Computed values

formula; symmetry; functional; remark; magnetic moment [μB/atom]
SnSiO2F4; Cmme; r²SCAN+rVV10; -; 0.00
SrTa₂O₆; P3̄1m, #162; r²SCANh; -; 0.00
Fe₄Co₂GaBi₂; Cmcm, #63; r²SCAN; -; 1.66
BiRhTi4Sn14O40; P1; r²SCANh; -; 0.00
KNi₅InN₂; P4/mmm, #123; r²SCAN; -; 0.00
In₃SbO₇; P1̄, #2; r²SCAN; -; 0.00
PdPt₃Sn₄; P3̄m1, #164; r²SCAN; -; 0.00
CaMgTe₂; I4₁/amd, #141; r²SCAN+rVV10; -; 0.00
Y₂CSe; P6₃/mmc, #194; r²SCAN; -; 0.00
ScVO₄; P2/c, #13; r²SCAN+rVV10; -; 0.00
Sc₄Zr₅W₂C₈; C2/m, #12; r²SCAN; the magnetic order is undecided; 0.05
Ti₂BiN; Pmmn, #59; r²SCAN; -; 0.00
BaW₃₀Al₄Ge₂B₃₂; Cmmm, #65; r²SCAN; -; 0.00
Ga₂GeSe; I4̄2d, #122; r²SCAN; -; 0.00
Zr₄AlPb₂N₂; R3m, #160; r²SCAN; -; 0.00
LiUO₃Cl; Imma, #74; r²SCAN+rVV10; -; 0.00
HgBeS₂; I4̄2d, #122; r²SCAN+rVV10; -; 0.00
MoAs₂₃Te₂₄Se₂₄; P1, #1; r²SCAN+rVV10; -; 0.00
CdZnSb2; P212121; r²SCAN+rVV10; -; 0.00
Ti₇TaAu₈; P4mm, #99; r²SCAN; -; 0.00
Ti₄NbOs; C2/m, #12; r²SCAN; the magnetic order is undecided; 0.04
La₁₁ScZn₁₂Si₁₂; R32, #155; r²SCAN; the magnetic order is undecided; 0.08
TiTaWGa; P4/nmm, #129; r²SCAN; -; 0.00
BiB₂AsO₆; P1, #1; r²SCAN; -; 0.00
Ba4Zr3O9(TeO3); R3m; r²SCANh; -; 0.00
K7AgSi4O12; Pm; r²SCAN; -; 0.00
KBiNiO₃; P2₁/m, #11; r²SCAN; -; 0.00
Ca₂AlSbO₆; P2₁/c, #14; r²SCAN; -; 0.00
titanite-type NaTiO(PO₄); -; r²SCAN; -; 0.00
Mn₂RuAg; I4/mmm, #139; r²SCAN; -; 0.00
Ca₄GeTe₂; I4̄2d, #122; r²SCAN+rVV10; -; 0.00
CsK₂BiO₃; P2₁3, #198; HSE; -; 0.00